crystal	space group	case	theory	calculated Eg (direct) [eV]
Al3PAs2 (11-20)	P3m1	4.0 Å thick film	PBE0@PBE	3.641